Calculated properties

Sb atom on the Si site of a Si dangling bond backed by three N, near the interface of Si3N4 on the polar faces of GaN, 5.1 Å into amorphous Si3N4 from interface 2 (N face, (000-1), of GaN) / HSE06 (remark: one site in one model) / net spin magnetic moment in charge state +2 0.00 Bohr magnetons / d(Sb–N), shortest bond of the Sb atom, q = +2 1.983 Å / IAO charge of the Sb atom, charge state +2 1.24 e
α-cristobalite SiO2(101) with 4.9 single silanols per nm², C atom (in a molecule with no bond to the surface; bonded to H, 2 C and Mo; one of 12 alike) of intact adsorbed Mo(C6H6)2, coverage 0.61 per nm² / PBEsol ΔSCF on r2SCAN+rVV10 geometries (remark: not checked against measurements) / core-level C 1s binding-energy shift (relative to C bonded to H, 2 C and Mo in gaseous Mo(C6H6)2) 0.06 eV
amorphous InGaZnO4 surface with 6.9 OH groups per nm², band of the Si-Cl stretch of Cl bonded to Si (mixed with the Si-Si stretch of Si bonded to three Cl and Si; the higher in wavenumber of 2 such; one mode per cell) at the reacting site after the step O-H* + O-Si(SiCl3)Cl2* → (O)2Si(SiCl3)Cl* + HCl (earlier: Si2Cl6 binds at O-H and loses Cl as HCl; SiCl3 = trichlorosilyl), cell covering 1.2 square nanometres / rev-vdW-DF2 (remark: such values missed their lab check in r2SCAN+rVV10; one small patch, and a learned potential made the glass; the product may have lower forms) / harmonic normal-mode frequency 581 cm⁻¹
amorphous indium-gallium oxide (1:5 In:Ga), O atom (bonded to 1 In and 2 Ga at 1.89 to 2.17 Å), sample 4, generated by quenching, no defect introduced / r2SCAN with semicore states (remark: such values missed their lab check; a learned potential made the glass) / NQCC C_Q for ¹⁷O 3.83 MHz
hydroxylated (-111) surface of monoclinic HfO2 with 2.3 terminal and 2.3 bridging OH groups per nm², surface O atom (bonded to 2 Hf, and to Zr of the adsorbate; 0.7 Å below the adsorbate-free surface's top heavy atom) beside the adsorbed product of the step O-H* + O-Zr(NMe2)3* → (O)2Zr(NMe2)2* + HNMe2 (earlier: Zr(NMe2)4 binds at O-H and loses NMe2 as HNMe2), coverage = 0.76/nm2 / PBEsol ΔSCF on r2SCAN+rVV10 geometries (remark: its lab check passed, but had no case like this; the product may have lower forms) / O 1s binding energy (referenced to the vacuum level of the adsorbate-free surface, calibrated to one measured line) 534.90 eV / XPS chemical shift of O 1s from the substrate component -0.45 eV
reaction Ni(iPr-dad)2(g) + 10/3 (CH3)2NNH2(g) → Ni(s) + 32/3 CH3NCH2(g) + 4/3 CH4(g), iPr-dad: 1,4-diisopropyl-1,4-diazabutadiene / RPBE//rev-vdW-DF2 (remark: this method missed its lab check, putting depositions too far uphill) / electronic energy change of the reaction, ΔE 2.86 eV / Gibbs free energy of reaction at 200 °C and 1 bar partial pressure of each gas -4.64 eV / Gibbs free energy of reaction at 300 °C and 1 bar partial pressure of each gas -6.00 eV / Gibbs free energy of reaction at 400 °C and 1 bar partial pressure of each gas -7.36 eV
decomposition of adsorbed WOCl4 to adsorbed WCl4 and adsorbed O on silicon-terminated tetragonal WSi2(112) with 14.5 extra silicon atoms preadsorbed per square nanometer, 1.24 nm² of surface per periodic cell / harmonic transition-state theory on r2SCAN+rVV10//rev-vdW-DF2 (remark: the same calculation in rev-vdW-DF2 missed its lab check on clean surfaces' barriers; the barrier may be too high, as the path starts above the reactants' lowest state; the saddle has no imaginary mode on a rigid slab; the search may have missed a lower arrangement of the layer; further bonds break past the saddle) / log10 of the reactive uptake coefficient per gas-surface collision at T = 300 °C 0.0
Fe_6/GaAs(110) (clean surface), lowest-energy isomer identified, without surface reaction / r2SCAN+rVV10 (remark: this method missed its lab check; a larger cell may hold a lower, longer shape; rests on an intact structure that is metastable against reacting with the surface) / energy gain per atom on clustering of isolated adatoms (positive if clustering is favorable) 0.60 eV / energy to remove one atom from the cluster as an isolated adatom 1.06 eV / E_form per atom (vs. bulk metal) 1.48 eV / binding energy per atom relative to free atoms (positive = bound) 3.40 eV / ΔE of fission into supported clusters of size 3 and 3 1.20 eV
RuTi (Pm-3m), vacancy-mediated Ga diffusion, on the Ru sublattice, in a pair with one Ru vacancy / optB86b-vdW on r2SCAN geometries (remark: not checked against measurements; an upper bound; activation energies built on it missed their lab check) / 3D migration barrier 3.98 eV / E_saddle,max (solute hops) − E_min (solute–vacancy pair) 3.19 eV
4H-SiC (P63mc), Be on Si's site next to F on C's site, in its lowest form at each charge / HSE06 (remark: not checked against measurements) / formation energy change ΔE_form at the VBM for defect charge +1 and a -1.5% hydrostatic change in cell volume 32 meV / formation energy change ΔE_form at the VBM for defect charge +1 and a +1.5% hydrostatic change in cell volume -39 meV / E_form(ε_biax = -2%) − E_form(ε_biax = 0), (001) plane, q = +1, E_F = E_V 95 meV / E_form(ε_biax = +2%) − E_form(ε_biax = 0), (001) plane, q = +1, E_F = E_V -9 meV / strain-induced shift in formation energy for the lowest-energy defect orientation, uniaxial stress along [100], -1% strain, q = +1, E_F = E_VBM 43 meV / strain-induced shift in formation energy for the lowest-energy defect orientation, uniaxial stress along [100], +1% strain, q = +1, E_F = E_VBM 3 meV
amorphous In-Ga-Zn oxide (In:Ga:Zn = 1:3:2), O atom (bonded to 3 Ga; 2.95 Å from the defect) at an O vacancy holding one H (charge +1; as H on metal; the missing O was bonded to 3 Ga; nearest metals Ga at 1.8 Å, Ga at 1.8 Å, Ga at 3.3 Å, Ga at 3.4 Å and Ga at 3.4 Å) / r²SCAN (remark: not checked against measurements; a learned potential made the glass; without the cell's charged background, about 0.2 eV higher per unit of positive charge; with the core hole its sign may differ) / initial-state chemical shift of the O 1s binding energy from its mean in the defect-free film 0.64 eV / change in the atom's initial-state O 1s binding energy on introducing the defect -0.09 eV
the reaction cyclo[CCH2CH2CCHCH2CHCH]* → cyclo[CCCH2CH2CCHCH2CH]* + H* on Ir(100) / rev-vdW-DF2 (remark: not checked against measurements) / reaction energy with each species adsorbed separately -0.48 eV
a free-standing (100) film of 8 cation layers cut from anatase (I41/amd) TiO2, 2×1 cell, with 4 NH3 taken up on each face per 72 Å² cell / one-shot HSE06 on r2SCAN+rVV10 orbitals and geometries (remark: this method missed its lab check; sensitive to the arrangement of H; the k-mesh can miss a band edge) / ionisation potential from the bulk valence band maximum averaged over the two faces 5.57 eV
gaseous GaCl2(AsH3), name: (arsine)dichlorogallium / binary-encounter-Bethe (BEB) theory on G0W0 levels//ωB97X-D3(BJ) (remark: not checked against measurements) / 10 eV total electron ionisation (EI) cross-section 0.250 Å² / 12 eV total electron ionisation (EI) cross-section 0.904 Å² / 15 eV total electron ionisation (EI) cross-section 3.17 Å² / 20 eV total electron ionisation (EI) cross-section 7.12 Å² / 30 eV total electron ionisation (EI) cross-section 11.9 Å² / 50 eV total electron ionisation (EI) cross-section 15.2 Å²
H-covered Si(111) with one adatom bound to each topmost Si, etch step (*Si)2SiBr2 + HBr(g) → (*Si)SiBr3 + *SiH (HBr breaking the Si-Si back bond; once the site has reacted with 1 HBr), computational cell spanning 1.15 nm² in the surface plane / rev-vdW-DF2//r2SCAN+rVV10 (remark: r2SCAN+rVV10 missed its lab check on barriers; other bonds change too) / activation energy from the adsorbed state 1.73 eV / transition-state energy minus the sum of the isolated reactant energies 1.48 eV / back-reaction barrier 0.37 eV / overall activation energy (maximum energy increase from any state to any subsequent state) 1.73 eV
reaction Ni(tmeda)Cl2* → Ni(tmeda)Cl* + Cl* on Ni/Si-terminated NiSi(111) precovered with 3.9 I per nm², 1.54 nm² cell, tmeda: tetramethylethylenediamine / harmonic transition-state theory on RPBE//rev-vdW-DF2 (remark: may be too fast, as any rise to the separated fragments isn't counted; may be bound too weakly, as this method favours another spin; the reactant is unbound in this method, so this means little) / decadic logarithm of the forward rate coefficient in s⁻¹ at 200 °C 9.7 / decadic logarithm of the forward rate coefficient in s⁻¹ at 300 °C 10.2 / decadic logarithm of the forward rate coefficient in s⁻¹ at 400 °C 10.5
hexagonal boron nitride, antisite N on the B sublattice, total magnetic moment 0 μB for q = 0 and 1 μB for q = -1 / HISS (remark: a lower electronic state was found; the same atoms are lower as another defect; one vibration describes it poorly; from an extrapolated curve; such barriers missed their lab check, and real ones can be far lower) / Marcus barrier for electron capture in charge state 0 0.49 eV
single Ir adatom on the Zr(0001) surface / GGA-PBEsol (remark: the same calculation in r2SCAN+rVV10 missed its lab check on barriers; the adatom is metastable, as it's lower once it enters or rearranges the surface; probably depends on the cell's size) / activation energy for adatom exchange with a surface atom 0.932 eV
ditantalum silicide (Ta2Si) (I4/mcm), unsupported 0.41-nm-thick nanosheet with (100) faces, made, 4 atomic layers, Si-terminated on both sides, T = 300 K, transport along [010] / PBEsol on rescaled r2SCAN geometries (remark: not checked against measurements) / Sharvin conductance per unit width 3.11 G₀/nm / ballistic conductance per unit area 0.588 ×10¹⁵ S/m² / area-normalized ballistic conductance relative to bulk 1.49 / CRTA conductivity divided by the bulk value at identical τ 1.28
aqueous reaction [V(H2O)6]3+ + C2H4O7P24- ⇄ [V(C2H5O7P2)(OH)(H2O)3]- + 2 H2O, ligand, in any protonation state: 1-hydroxyethane-1,1-diphosphonate / PBE0-D3(BJ)/SMD//B3LYP-D4 with 12 explicit outer waters (remark: the same calculation in ωB97M-V/SMD missed its lab check; the method's mean absolute error on like measurements is 3.3 log units) / log K for binding at 25 °C 20.6
reaction of BCl(OH)2 with H2O to form B(OH)3 and HCl in the gas phase / r2SCAN-D4//ωB97X-D3(BJ) / ΔH_rxn at 298 K -40.5 kJ/mol
AlSc (Pm-3m), K solute, chemical-potential range limited by precipitation of the pure elements or by vacancies forming spontaneously, without other compounds as competing phases / PBEsol on r2SCAN geometries (remark: the same calculation in r2SCAN missed its lab check; may not be converged with the cell's size; this route is in doubt) / Sc-rich equilibrium activation enthalpy of diffusion via V_Sc, with its most stable site as the zero of energy 3.04 eV / equilibrium activation energy Q for diffusion via Sc vacancies in the Al-rich limit, measured from its lowest-energy site 2.11 eV
amorphous InGaZnO_x (In/Ga/Zn molar ratio 1/4/1), H atom (of a hydroxyl; nearest O at 0.984 and 1.55 Å; its O has Ga at 1.92 Å (which has 5 O), Zn at 2.17 Å (5 O), Zn at 2.31 Å (5 O)) at interstitial H (charge -1; as a hydroxyl; nearest metals Ga at 2.5 Å, Zn at 2.5 Å, Ga at 2.5 Å, Ga at 2.5 Å and Ga at 2.7 Å) / LAK on r2SCAN geometries (remark: such values missed their lab check, which had only other elements; a learned potential made the glass; metals trap two of the electrons, and in HSE06 such forms are almost never as stable as charge +1; includes a lasting rearrangement of the glass) / ²H QCC (C_Q) 0.214 MHz / asymmetry η_Q of the quadrupole coupling tensor 0.04
rock-salt MgO co-substituted on the Mg site by 2 Zr and 4 Li in 16 formula units, minimum-energy configuration among those examined, no residual stress, sp. gr. C2/m / r2SCAN+rVV10 (remark: not checked against measurements) / computed bandgap 5.01 eV
Mo3Si (Pm-3n), interstitial Ni / r²SCAN (remark: not checked against measurements) / solution energy of Ni relative to bulk Ni 4.72 eV
the reaction SiCl2OH* → SiClOH* + Cl* on Si-terminated Mo5Si3(110) / harmonic transition-state theory on r2SCAN+rVV10//rev-vdW-DF2 (remark: the same calculation in rev-vdW-DF2 missed its lab check on barriers) / decadic logarithm of the forward rate coefficient in s⁻¹ at 200 °C 7.0 / decadic logarithm of the forward rate coefficient in s⁻¹ at 300 °C 8.1 / decadic logarithm of the forward rate coefficient in s⁻¹ at 400 °C 8.8 / log10(k_rev/s⁻¹) at 300 °C, per site at unit coverages 3.4
O-doped GaP (F-43m, 3.9×10²⁰ cm⁻³, 1.56% of P sites substituted), periodically repeated neutral dopants, lattice constants fixed at the undoped r2SCAN values, no SOC / TASK on r2SCAN geometries (remark: not checked against measurements) / energy of the L valley above the CBM (undoped) 0.232 eV / conduction valley shift (E_L − E_c)_doped − (E_L − E_c)_undoped 0.008 eV / Γ-valley energy relative to the conduction band minimum in the undoped host 0.797 eV / Γ-valley energy relative to the conduction band edge (doped minus undoped) -0.030 eV
wurtzite zinc oxide, Os atom occupying a Zn lattice site, charge +1, spin 3/2, about Cs symmetry, nucleus: Zn with 4 O at 1.92 to 2.07 Å, 2.96 Å from the atom with the most spin, mean of 2 alike / DD-PBE0 on HSE06 geometries (remark: the ground state is unsure) / C_Q(⁶⁷Zn) 27.5 MHz / N↑ − N↓ in the atom's Voronoi cell 0.006 electrons
tungstenite (tungsten disulfide) (P63/mmc), C atom occupying a S lattice site neighboring a W monovacancy, 2H polytype, at the measured lattice, charge 0, C1 symmetry, local vibrational mode: the highest of 6 / RPBE / mode frequency (harmonic) 808 cm⁻¹
reaction Pt(CH2CHCH2)2* → Pt(CH2CHCH2)* + CH2CHCH2* on Si-terminated PtSi(011) (axes b < a < c) precovered with 15.8 Si per nm², 1.58 nm² of surface per periodic cell / rev-vdW-DF2 (remark: this method missed its lab check on clean surfaces' barriers; the barrier may be far too high, as the path may not begin at the reactant's lowest pose; the surface itself rearranges; the search may have missed a lower arrangement of the layer; it binds differently on the clean surface) / ΔE_a,app (covered − clean), with gas-phase reference states 1.05 eV
Al8SbAs7 (F-43m), Cd on Al's site, an ordered alloy, on the 16e site with 3 As + 1 Sb neighbours at a mean 2.49 Å / r²SCAN / number of unpaired spins in charge state 0 1 / number of unpaired spins in charge state -1 0.0
gaseous FNO, name: nitrosyl fluoride / binary-encounter-Bethe (BEB) theory on Hartree-Fock orbitals with an ωB97M-V threshold (remark: this method missed its lab check) / peak value of the total electron ionisation cross-section Q_ion 3.63 Å²